Relaxed structures from a DFT study of interstitial Si near the interface of SiO2 on Si(001) (model 3)

They can include metastable forms and reference structures, such as a clean host or a free molecule. Learned potentials proposed many of the starting structures, and made any amorphous part.

A periodic cell (H6O69Si134, charge -1, net moment 1 μB), relaxed in r2SCAN:
209
Lattice="10.8886 0 0 0 10.8886 0 0.5359 0.1607 30.0152" pbc="T T T"
O 2.841 8.193 0.132
O 8.348 2.707 0.226
Si 4.426 4.105 0.624
Si 1.688 7.1 0.593
Si 3.961 9.313 0.619
Si 1.315 1.284 0.704
Si 7.483 7.372 0.748
Si 9.176 9.086 0.719
Si 7.279 1.563 0.758
Si 9.46 3.775 0.825
Si 2.848 5.409 1.832
Si 5.612 8.208 1.927
Si 2.859 0.034 1.96
Si 5.707 2.772 2.044
Si 8.352 5.519 1.96
Si 0.124 8.205 1.957
Si 8.342 10.836 2.06
Si 0.076 2.619 2.161
Si 4.254 6.76 3.246
Si 4.258 1.388 3.319
Si 1.52 4.09 3.307
Si 1.489 9.566 3.34
Si 7.012 4.165 3.391
Si 9.746 6.793 3.366
Si 6.889 9.567 3.382
Si 9.662 1.253 3.49
Si 2.894 8.152 4.625
Si 5.588 0.045 4.734
Si 2.887 2.748 4.683
Si 8.327 2.724 4.728
Si 0.199 5.44 4.72
Si 5.587 5.473 4.716
Si 8.312 8.17 4.681
Si 0.174 10.848 4.804
Si 4.255 9.511 6.026
Si 1.54 1.376 6.074
Si 6.944 1.405 6.1
Si 4.235 4.105 6.077
Si 9.718 4.058 6.052
Si 1.55 6.824 6.059
Si 6.969 6.818 6.075
Si 9.662 9.497 6.105
Si 0.175 2.731 7.441
Si 8.336 5.404 7.378
Si 0.167 8.157 7.432
Si 5.609 8.184 7.445
Si 2.923 10.885 7.372
Si 8.316 10.912 7.438
Si 5.593 2.762 7.457
Si 2.892 5.474 7.451
Si 9.692 6.752 8.745
Si 1.547 9.572 8.734
Si 4.216 1.383 8.773
Si 9.648 1.416 8.801
Si 1.524 4.096 8.805
Si 6.957 4.125 8.807
Si 4.249 6.831 8.838
Si 6.933 9.595 8.813
Si 8.288 8.118 10.039
Si 0.241 0.121 10.058
Si 5.541 0.055 10.161
Si 2.897 2.748 10.166
Si 8.287 2.759 10.188
Si 11.039 5.428 10.153
Si 5.631 5.487 10.198
Si 2.839 8.2 10.163
Si 10.387 8.962 10.744
Si 1.533 1.403 11.537
Si 6.83 1.457 11.536
Si 4.271 4.096 11.538
Si 9.673 4.103 11.545
Si 1.544 6.742 11.52
Si 4.176 9.597 11.524
Si 7.004 6.894 11.603
Si 8.7 8.893 12.429
Si 11.031 2.724 12.869
Si 2.928 5.417 12.891
Si 8.326 5.45 12.94
Si 10.995 8 12.853
Si 5.55 8.268 12.857
Si 2.836 10.935 12.949
Si 8.005 0.097 12.969
Si 5.545 2.792 13.002
Si 9.556 1.354 14.102
Si 1.383 9.455 14.109
Si 1.528 4.072 14.237
Si 4.245 6.903 14.211
Si 4.162 1.433 14.397
Si 6.957 4.174 14.362
Si 9.638 6.795 14.366
Si 6.718 9.61 14.396
Si 10.827 10.75 15.374
Si 2.746 8.169 15.515
Si 8.342 2.695 15.59
Si 11.056 5.356 15.633
Si 8.2 8.231 15.624
Si 3.004 2.996 15.75
Si 5.737 5.777 15.652
Si 5.421 10.943 15.824
O 1.035 0.86 16.09
Si 10.089 3.618 16.851
Si 4.189 4.641 16.861
Si 1.751 6.545 16.895
Si 9.352 9.763 16.905
Si 7.209 1.158 16.973
Si 3.855 9.613 16.974
Si 0.807 1.977 17.239
O 2.318 2.586 17.245
Si 6.877 7.155 17.253
O 3.001 5.628 17.448
O 8.3 10.91 17.458
H 2.901 10.42 17.786
O 4.987 3.992 18.131
H 9.743 3.997 18.236
O 1.048 7.21 18.213
O 9.963 9.007 18.237
O 6.75 1.999 18.304
Si 5.324 8.522 18.386
O 0.337 1.166 18.565
Si 6.279 3.425 18.9
O 7.52 4.478 18.918
Si 10.588 7.684 18.947
O 9.525 6.449 18.956
Si 7.944 6.048 19.123
O 5.946 9.809 19.238
O 4.769 7.493 19.56
Si 10.914 1.206 20.139
O 5.794 3.179 20.411
O 9.32 1.133 20.485
O 11.017 8.117 20.452
O 0.634 2.584 20.697
O 7.686 6.341 20.723
Si 5.638 10.392 20.719
O 4.676 0.798 20.767
O 0.699 10.759 20.782
O 3.223 2.923 21.066
Si 4.552 7.663 21.156
Si 4.706 2.343 21.252
O 1.577 4.949 21.404
Si 10.932 9.415 21.409
O 7.035 10.85 21.369
O 3.025 7.255 21.502
Si 8.589 0.228 21.623
Si 1.746 3.329 21.588
O 4.894 9.204 21.55
O 9.357 9.693 21.692
O 5.504 6.692 22.025
Si 7.003 6.114 22.175
Si 2.326 6.051 22.321
O 6.989 4.552 22.639
O 5.221 2.507 22.785
O 0.808 9.132 22.796
O 8.735 0.98 23.04
O 1.463 2.839 23.1
O 3.476 5.221 23.104
O 7.726 6.957 23.359
O 1.347 6.656 23.451
Si 6.215 3.495 23.604
H 1.934 3.248 23.834
Si 0.681 8.032 23.968
O 10.034 7.728 24.27
Si 8.101 1.208 24.499
O 7.22 2.566 24.463
Si 3.927 5.113 24.642
O 5.349 4.361 24.665
Si 8.592 7.202 24.701
O 7.203 10.795 24.913
O 2.756 4.202 25.308
O 4.05 6.572 25.312
O 1.377 8.582 25.3
O 9.339 1.425 25.517
O 8.73 5.795 25.509
O 7.968 8.352 25.668
O 5.455 8.821 25.707
H 2.858 10.569 25.815
Si 6.9 9.547 25.914
O 0.778 2.679 26.158
Si 4.563 7.65 26.41
Si 2.173 9.425 26.426
Si 10.175 2.223 26.64
Si 2.055 3.557 26.613
O 9.375 3.598 26.979
Si 8.991 5.177 26.985
O 3.277 8.394 27.058
O 3.145 2.604 27.323
O 5.318 4.139 27.405
O 6.95 10.169 27.414
O 5.427 6.817 27.508
O 1.137 9.976 27.539
O 1.659 4.774 27.587
O 5.399 1.432 27.716
O 10.212 6.021 27.669
O 7.628 5.35 27.826
O 10.369 1.18 27.869
Si 4.597 2.805 28.003
Si 6.044 5.432 28.09
Si 6.176 0.223 28.482
Si 0.602 5.527 28.549
Si 11.052 10.762 28.566
O 9.953 9.718 29.151
O 1.399 6.73 29.273
H 7.73 7.294 29.329
O 5.119 10.186 29.288
O 7.239 0.929 29.462
O 4.447 3.098 29.588
O 10.927 4.448 29.599
H 2.371 2.374 29.713
O 5.78 5.351 29.69
O 0.976 0.335 29.878

A periodic cell (H6O69Si134, charge -2), relaxed in r2SCAN:
209
Lattice="10.8886 0 0 0 10.8886 0 0.5359 0.1607 30.0152" pbc="T T T"
O 2.789 8.211 0.118
O 8.285 2.748 0.236
Si 4.359 4.129 0.647
Si 1.635 7.131 0.621
Si 3.909 9.332 0.614
Si 1.256 1.326 0.727
Si 7.434 7.448 0.749
Si 7.223 1.605 0.791
Si 9.406 3.804 0.849
Si 9.124 9.149 0.764
Si 2.817 0.067 1.923
Si 2.785 5.435 1.864
Si 8.31 5.598 1.935
Si 5.551 8.239 1.945
Si 0.079 8.249 1.982
Si 5.645 2.814 2.059
Si 8.28 10.893 2.112
Si 10.879 2.619 2.201
Si 4.172 1.421 3.295
Si 1.445 4.101 3.33
Si 6.955 4.272 3.334
Si 4.204 6.784 3.269
Si 1.492 9.589 3.335
Si 9.696 6.838 3.398
Si 6.814 9.603 3.409
Si 9.572 1.29 3.585
Si 2.838 8.157 4.632
Si 5.448 0.057 4.716
Si 2.825 2.755 4.693
Si 8.212 2.844 4.691
Si 5.542 5.497 4.721
Si 8.239 8.211 4.705
Si 0.137 5.456 4.753
Si 0.146 10.86 4.804
Si 6.745 1.517 5.966
Si 1.499 1.38 6.101
Si 4.189 4.109 6.077
Si 9.643 4.074 6.095
Si 1.541 6.798 6.085
Si 6.922 6.836 6.094
Si 4.144 9.524 6.063
Si 9.653 9.488 6.098
Si 8.825 0.881 6.569
Si 8.295 5.451 7.431
Si 0.146 8.134 7.438
Si 5.525 8.184 7.421
Si 2.825 10.884 7.449
Si 11.017 2.717 7.465
Si 5.516 2.776 7.458
Si 2.87 5.451 7.456
Si 8.881 10.057 8.308
Si 4.182 1.371 8.79
Si 1.533 4.067 8.816
Si 6.945 4.084 8.8
Si 4.218 6.809 8.832
Si 9.657 6.786 8.81
Si 1.476 9.514 8.819
Si 9.689 1.354 8.856
Si 6.793 9.428 8.942
Si 11.032 5.404 10.143
Si 2.872 2.713 10.189
Si 8.271 2.7 10.17
Si 5.604 5.436 10.181
Si 8.256 8.074 10.194
Si 2.841 8.176 10.181
Si 5.506 10.936 10.185
Si 11.065 10.877 10.227
Si 9.697 4.032 11.529
Si 4.258 4.061 11.543
Si 1.504 6.748 11.517
Si 9.633 9.464 11.489
Si 1.588 1.307 11.578
Si 6.889 1.37 11.555
Si 6.981 6.722 11.608
Si 4.189 9.557 11.555
Si 10.973 8.068 12.834
Si 5.599 8.187 12.83
Si 8.235 10.812 12.811
Si 11.089 2.671 12.863
Si 2.916 5.428 12.889
Si 5.58 2.747 12.999
Si 8.352 5.366 12.956
Si 2.893 10.893 13.011
Si 9.619 1.28 14.076
Si 1.446 9.398 14.148
Si 1.581 4.026 14.234
Si 4.287 6.866 14.216
Si 9.69 6.75 14.335
Si 6.911 9.497 14.266
Si 4.245 1.379 14.417
Si 6.993 4.101 14.381
Si 10.901 10.719 15.394
Si 2.825 8.142 15.547
Si 8.403 2.623 15.564
Si 11.129 5.363 15.609
Si 8.291 8.162 15.646
Si 5.783 5.729 15.655
Si 5.625 10.876 15.706
Si 3.071 2.948 15.763
O 1.086 0.841 16.124
Si 10.134 3.616 16.797
Si 4.241 4.601 16.872
Si 1.817 6.524 16.921
Si 4.025 9.606 16.895
Si 9.431 9.719 16.918
Si 7.307 1.102 16.965
Si 0.847 1.983 17.242
O 2.363 2.577 17.265
Si 6.931 7.106 17.256
O 3.043 5.574 17.465
O 8.382 10.858 17.497
H 3.132 10.531 17.652
O 5.039 3.964 18.151
H 9.745 3.982 18.174
O 6.79 1.952 18.274
O 1.104 7.151 18.256
O 10.03 8.957 18.253
Si 5.397 8.511 18.38
O 0.342 1.195 18.571
Si 6.334 3.372 18.895
O 7.573 4.427 18.941
O 9.572 6.403 18.986
Si 10.638 7.636 18.973
Si 7.988 6.002 19.132
O 6.007 9.787 19.26
O 4.776 7.498 19.538
Si 10.922 1.205 20.144
O 5.852 3.105 20.406
O 9.327 1.14 20.494
O 11.042 8.085 20.481
O 0.654 2.566 20.727
O 7.707 6.314 20.727
Si 5.653 10.377 20.726
O 4.668 0.769 20.767
O 0.697 10.742 20.766
O 3.253 2.932 21.016
Si 4.556 7.652 21.135
Si 4.72 2.32 21.236
O 1.589 4.938 21.409
Si 10.929 9.404 21.407
O 7.033 10.869 21.392
O 3.028 7.249 21.484
Si 8.594 0.228 21.626
Si 1.786 3.32 21.585
O 4.909 9.186 21.55
O 9.349 9.684 21.663
O 5.503 6.668 21.992
Si 7.002 6.1 22.172
Si 2.325 6.056 22.318
O 6.975 4.541 22.638
O 5.2 2.503 22.777
O 0.782 9.149 22.813
O 8.754 0.965 23.048
O 1.552 2.816 23.1
O 3.473 5.238 23.115
O 1.333 6.669 23.429
O 7.699 6.952 23.364
Si 6.193 3.488 23.602
H 1.994 3.251 23.837
Si 0.656 8.032 23.97
O 10.008 7.712 24.258
O 7.206 2.557 24.445
Si 8.096 1.205 24.497
O 5.328 4.35 24.665
Si 3.917 5.126 24.656
Si 8.564 7.205 24.71
O 7.191 10.797 24.903
O 2.732 4.235 25.32
O 4.056 6.589 25.311
O 1.344 8.567 25.309
O 9.327 1.44 25.512
O 8.691 5.806 25.526
O 7.948 8.367 25.665
O 5.436 8.844 25.731
H 2.8 10.569 25.826
Si 6.885 9.566 25.929
O 0.746 2.715 26.156
Si 4.544 7.667 26.426
Si 2.126 9.421 26.442
Si 10.149 2.244 26.645
Si 2.027 3.583 26.626
O 9.331 3.608 26.977
Si 8.956 5.189 27.007
O 3.243 8.397 27.057
O 3.119 2.618 27.313
O 5.288 4.155 27.412
O 6.946 10.213 27.413
O 5.404 6.832 27.519
O 1.073 9.964 27.54
O 1.629 4.792 27.604
O 5.365 1.448 27.736
O 10.184 6.026 27.677
O 7.595 5.363 27.848
O 10.342 1.196 27.861
Si 4.562 2.823 28.017
Si 6.009 5.444 28.115
Si 6.149 0.238 28.502
Si 0.566 5.534 28.577
Si 11.014 10.78 28.578
O 9.905 9.77 29.184
O 1.355 6.741 29.294
H 7.677 7.381 29.326
O 5.1 10.161 29.263
O 7.194 0.949 29.493
O 4.386 3.132 29.589
O 10.883 4.444 29.605
O 5.727 5.369 29.706
H 2.291 2.457 29.76
O 0.968 0.373 29.851

A periodic cell (H6O69Si134, charge -2), relaxed in r2SCAN:
209
Lattice="10.8886 0 0 0 10.8886 0 0.5359 0.1607 30.0152" pbc="T T T"
O 2.82 8.185 0.129
O 8.33 2.694 0.221
Si 4.398 4.113 0.642
Si 1.664 7.1 0.61
Si 3.932 9.311 0.628
Si 1.29 1.286 0.724
Si 9.141 9.1 0.743
Si 7.255 1.557 0.765
Si 9.436 3.767 0.827
Si 7.451 7.388 0.755
Si 2.819 5.413 1.858
Si 8.325 5.523 1.942
Si 5.58 8.213 1.941
Si 2.83 0.028 1.968
Si 5.681 2.761 2.037
Si 0.097 8.212 1.961
Si 8.302 10.843 2.096
Si 0.043 2.614 2.18
Si 4.234 1.38 3.316
Si 1.49 4.083 3.329
Si 4.227 6.768 3.267
Si 6.993 4.161 3.366
Si 9.718 6.79 3.359
Si 1.457 9.564 3.354
Si 6.845 9.565 3.414
Si 9.633 1.257 3.527
Si 2.857 8.155 4.647
Si 2.867 2.726 4.687
Si 8.297 2.751 4.74
Si 0.16 5.442 4.73
Si 5.565 5.447 4.697
Si 8.284 8.157 4.684
Si 5.535 0.046 4.761
Si 0.144 10.836 4.831
Si 6.949 6.779 6.044
Si 1.518 1.372 6.095
Si 6.907 1.428 6.079
Si 4.205 4.095 6.072
Si 9.695 4.073 6.095
Si 1.517 6.81 6.073
Si 4.186 9.523 6.069
Si 9.619 9.481 6.125
Si 5.517 8.064 7.34
Si 8.348 0.139 7.363
Si 8.299 5.418 7.427
Si 11.021 8.135 7.448
Si 0.193 2.752 7.461
Si 5.569 2.765 7.453
Si 2.834 5.427 7.451
Si 2.842 10.881 7.452
Si 4.156 1.439 8.768
Si 9.707 1.424 8.789
Si 1.517 4.082 8.843
Si 6.947 4.089 8.837
Si 9.719 6.705 8.784
Si 4.193 6.768 8.791
Si 1.473 9.518 8.812
Si 6.268 8.626 9.43
Si 7.57 10.546 9.467
Si 2.852 8.167 10.147
Si 11.007 10.889 10.147
Si 5.478 0.272 10.232
Si 2.857 2.734 10.193
Si 8.294 2.721 10.199
Si 5.591 5.447 10.186
Si 11.048 5.404 10.18
Si 8.33 7.915 10.171
Si 9.527 9.523 11.396
Si 1.515 1.326 11.527
Si 1.498 6.794 11.524
Si 4.252 9.566 11.46
Si 6.837 1.516 11.642
Si 4.249 4.085 11.567
Si 9.669 4.081 11.572
Si 6.987 6.7 11.624
Si 10.925 8.111 12.788
Si 5.607 8.205 12.795
Si 8.171 10.858 12.783
Si 11.058 2.689 12.861
Si 2.902 5.464 12.889
Si 2.858 10.892 12.937
Si 8.324 5.377 13.02
Si 5.543 2.844 13.1
Si 9.581 1.295 14.064
Si 1.409 9.422 14.116
Si 1.565 4.052 14.224
Si 4.283 6.904 14.205
Si 9.678 6.793 14.327
Si 6.881 9.526 14.257
Si 4.176 1.4 14.395
Si 6.957 4.156 14.462
Si 10.874 10.742 15.383
Si 2.797 8.171 15.518
Si 8.376 2.639 15.567
Si 11.103 5.39 15.592
Si 8.273 8.194 15.634
Si 5.757 5.79 15.689
Si 5.573 10.902 15.683
Si 3.048 2.973 15.762
O 1.055 0.869 16.111
Si 10.107 3.644 16.786
Si 4.211 4.634 16.877
Si 1.791 6.552 16.896
Si 3.989 9.626 16.889
Si 9.398 9.752 16.911
Si 7.266 1.125 16.952
Si 0.817 2.01 17.229
O 2.331 2.606 17.262
Si 6.915 7.161 17.265
O 3.005 5.601 17.465
O 8.329 10.873 17.491
H 3.095 10.547 17.65
O 4.998 3.996 18.165
H 9.726 4.012 18.166
O 1.078 7.196 18.223
O 6.748 1.98 18.26
O 9.995 8.992 18.252
Si 5.378 8.551 18.379
O 11.197 1.219 18.56
Si 6.303 3.4 18.887
O 7.543 4.457 18.925
O 9.556 6.428 18.972
Si 10.615 7.666 18.951
Si 7.97 6.03 19.118
O 5.974 9.832 19.262
O 4.779 7.528 19.545
Si 10.904 1.228 20.132
O 5.841 3.124 20.405
O 9.313 1.167 20.502
O 11.033 8.105 20.462
O 0.643 2.589 20.713
O 7.705 6.326 20.722
Si 5.637 10.405 20.735
O 4.645 0.789 20.788
O 0.679 10.765 20.755
O 3.243 2.96 21.022
Si 4.564 7.672 21.141
Si 4.709 2.344 21.237
O 1.578 4.96 21.411
Si 10.915 9.421 21.387
O 7.019 10.9 21.398
O 3.036 7.264 21.492
Si 8.583 0.242 21.623
Si 1.77 3.339 21.577
O 4.912 9.204 21.566
O 9.333 9.696 21.645
O 5.511 6.687 22.003
Si 7.009 6.111 22.166
Si 2.327 6.07 22.316
O 6.983 4.552 22.638
O 5.193 2.525 22.78
O 0.768 9.164 22.795
O 8.758 0.955 23.059
O 1.525 2.831 23.091
O 3.471 5.24 23.111
O 1.343 6.689 23.434
O 7.724 6.954 23.357
Si 6.2 3.498 23.597
H 1.989 3.25 23.823
Si 0.666 8.057 23.96
O 10.026 7.732 24.283
O 7.207 2.557 24.442
Si 8.091 1.202 24.5
Si 3.918 5.117 24.648
O 5.341 4.364 24.666
Si 8.581 7.206 24.704
O 7.182 10.795 24.911
O 2.746 4.203 25.306
O 4.035 6.574 25.322
O 1.373 8.611 25.285
O 9.314 1.428 25.532
O 8.716 5.803 25.519
O 7.946 8.357 25.662
O 5.431 8.823 25.709
Si 6.876 9.55 25.916
H 2.838 10.591 25.857
O 0.756 2.687 26.153
Si 4.541 7.655 26.42
Si 2.149 9.435 26.44
Si 10.157 2.229 26.649
Si 2.035 3.562 26.612
O 9.354 3.604 26.98
Si 8.97 5.183 26.997
O 3.251 8.395 27.061
O 3.123 2.609 27.323
O 5.292 4.145 27.409
O 6.921 10.175 27.411
O 5.409 6.824 27.514
O 1.093 9.963 27.543
O 1.632 4.785 27.574
O 5.375 1.439 27.734
O 10.188 6.022 27.687
O 7.602 5.35 27.83
O 10.357 1.187 27.873
Si 4.57 2.813 28.015
Si 6.019 5.436 28.102
Si 6.151 0.222 28.493
Si 0.581 5.519 28.562
Si 11.025 10.764 28.581
O 9.915 9.74 29.17
O 1.38 6.718 29.285
H 7.692 7.327 29.333
O 5.093 10.181 29.288
O 7.228 0.915 29.463
O 4.408 3.118 29.592
O 10.913 4.42 29.591
H 2.343 2.383 29.736
O 5.752 5.357 29.698
O 0.967 0.338 29.875

A periodic cell (H6O69Si134, charge -1, net moment 1 μB), relaxed in r2SCAN:
209
Lattice="10.8886 0 0 0 10.8886 0 0.5359 0.1607 30.0152" pbc="T T T"
O 2.821 8.187 0.128
O 8.33 2.698 0.22
Si 4.399 4.111 0.628
Si 1.663 7.101 0.595
Si 3.936 9.311 0.615
Si 1.289 1.286 0.71
Si 7.45 7.383 0.749
Si 9.139 9.1 0.73
Si 7.256 1.56 0.756
Si 9.437 3.772 0.818
Si 2.819 5.412 1.843
Si 8.323 5.522 1.941
Si 0.094 8.212 1.948
Si 5.579 8.21 1.934
Si 2.837 0.032 1.953
Si 5.683 2.766 2.032
Si 8.304 10.845 2.086
Si 0.047 2.619 2.167
Si 4.237 1.382 3.305
Si 1.492 4.086 3.317
Si 4.224 6.762 3.256
Si 9.717 6.793 3.349
Si 1.459 9.567 3.33
Si 6.99 4.161 3.371
Si 6.844 9.566 3.4
Si 9.636 1.264 3.513
Si 2.848 8.152 4.625
Si 2.87 2.728 4.674
Si 8.299 2.748 4.741
Si 0.158 5.443 4.718
Si 5.561 5.452 4.699
Si 8.285 8.163 4.673
Si 5.535 0.043 4.751
Si 0.155 10.844 4.808
Si 6.944 6.796 6.045
Si 4.168 9.525 6.043
Si 1.521 1.377 6.083
Si 6.91 1.414 6.082
Si 4.208 4.085 6.067
Si 9.691 4.084 6.089
Si 1.514 6.81 6.061
Si 9.64 9.485 6.095
Si 5.492 8.084 7.335
Si 8.374 0.115 7.359
Si 0.194 2.76 7.446
Si 2.829 5.42 7.435
Si 8.293 5.432 7.425
Si 0.134 8.145 7.438
Si 2.841 10.879 7.442
Si 5.572 2.755 7.453
Si 4.194 1.388 8.771
Si 9.72 1.432 8.78
Si 1.515 4.083 8.835
Si 6.945 4.094 8.829
Si 4.173 6.763 8.78
Si 9.678 6.762 8.78
Si 1.473 9.522 8.81
Si 6.127 8.67 9.468
Si 7.715 10.477 9.504
Si 5.506 0.135 10.227
Si 2.877 2.721 10.187
Si 8.3 2.728 10.187
Si 11.024 5.423 10.171
Si 5.583 5.45 10.174
Si 8.303 8.045 10.178
Si 2.838 8.165 10.155
Si 11.021 10.899 10.156
Si 1.518 1.342 11.535
Si 1.492 6.785 11.53
Si 9.586 9.533 11.461
Si 4.192 9.564 11.521
Si 6.866 1.462 11.601
Si 4.249 4.088 11.563
Si 9.666 4.087 11.568
Si 6.957 6.753 11.593
Si 10.949 8.097 12.826
Si 5.586 8.214 12.826
Si 8.189 10.856 12.817
Si 11.056 2.703 12.868
Si 2.9 5.458 12.896
Si 8.318 5.408 12.988
Si 2.833 10.913 12.974
Si 5.552 2.819 13.061
Si 9.586 1.311 14.083
Si 1.411 9.426 14.149
Si 1.561 4.056 14.237
Si 4.274 6.896 14.222
Si 9.669 6.791 14.341
Si 6.881 9.528 14.274
Si 4.185 1.411 14.402
Si 6.957 4.159 14.426
Si 10.871 10.749 15.403
Si 2.803 8.175 15.539
Si 8.374 2.66 15.571
Si 11.101 5.392 15.606
Si 5.757 5.777 15.688
Si 8.27 8.196 15.651
Si 5.572 10.908 15.693
Si 3.046 2.978 15.773
O 1.06 0.88 16.111
Si 10.108 3.647 16.802
Si 4.209 4.635 16.889
Si 1.787 6.559 16.911
Si 3.994 9.634 16.903
Si 9.396 9.759 16.929
Si 7.261 1.138 16.956
Si 0.819 2.009 17.245
O 2.332 2.608 17.269
Si 6.913 7.151 17.27
O 3.005 5.607 17.466
O 8.327 10.887 17.486
H 3.091 10.557 17.649
O 4.997 4.002 18.173
H 9.722 4.019 18.178
O 1.071 7.206 18.23
O 6.741 1.987 18.259
O 9.988 8.997 18.265
Si 5.378 8.548 18.391
O 11.197 1.205 18.561
Si 6.3 3.404 18.9
O 7.543 4.456 18.924
O 9.553 6.431 18.97
Si 10.61 7.671 18.968
Si 7.971 6.026 19.13
O 5.984 9.824 19.264
O 4.771 7.522 19.541
Si 10.908 1.219 20.14
O 5.839 3.125 20.414
O 9.316 1.154 20.5
O 11.029 8.106 20.475
O 0.648 2.585 20.703
O 7.705 6.324 20.727
Si 5.644 10.396 20.742
O 4.658 0.785 20.786
O 0.689 10.76 20.761
O 3.244 2.947 21.031
Si 4.556 7.664 21.141
Si 4.711 2.337 21.249
O 1.579 4.953 21.405
Si 10.927 9.421 21.407
O 7.028 10.88 21.403
O 3.029 7.258 21.486
Si 8.59 0.24 21.634
Si 1.769 3.333 21.579
O 4.911 9.195 21.561
O 9.348 9.699 21.674
O 5.503 6.673 21.992
Si 7.002 6.105 22.171
Si 2.325 6.062 22.315
O 6.984 4.546 22.64
O 5.201 2.515 22.788
O 0.791 9.158 22.806
O 8.754 0.976 23.058
O 1.512 2.827 23.09
O 3.472 5.235 23.106
O 1.346 6.678 23.438
O 7.705 6.956 23.361
Si 6.203 3.495 23.606
H 1.978 3.241 23.824
Si 0.666 8.043 23.965
O 10.019 7.722 24.255
Si 8.092 1.205 24.504
O 7.208 2.561 24.459
Si 3.918 5.117 24.644
O 5.341 4.366 24.667
Si 8.578 7.204 24.698
O 7.186 10.793 24.905
O 2.746 4.202 25.303
O 4.033 6.574 25.319
O 1.35 8.583 25.308
O 9.316 1.422 25.537
O 8.714 5.8 25.512
O 7.956 8.356 25.663
O 5.439 8.82 25.705
H 2.82 10.578 25.827
Si 6.884 9.548 25.909
O 0.757 2.685 26.153
Si 4.544 7.655 26.414
Si 2.144 9.427 26.435
Si 10.158 2.229 26.648
Si 2.037 3.56 26.607
O 9.356 3.603 26.982
Si 8.97 5.182 26.989
O 3.257 8.401 27.058
O 3.125 2.606 27.32
O 5.297 4.142 27.409
O 6.931 10.174 27.407
O 5.406 6.823 27.513
O 1.638 4.779 27.577
O 1.105 9.967 27.552
O 5.378 1.437 27.729
O 10.19 6.024 27.676
O 7.606 5.355 27.829
O 10.361 1.192 27.88
Si 4.573 2.81 28.007
Si 6.022 5.436 28.094
Si 6.157 0.22 28.482
Si 0.582 5.523 28.548
Si 11.026 10.765 28.576
O 9.913 9.738 29.163
O 1.38 6.724 29.275
H 7.692 7.318 29.329
O 5.102 10.177 29.282
O 7.226 0.914 29.464
O 4.41 3.11 29.589
O 10.912 4.436 29.593
H 2.337 2.377 29.715
O 5.755 5.355 29.694
O 0.954 0.33 29.888
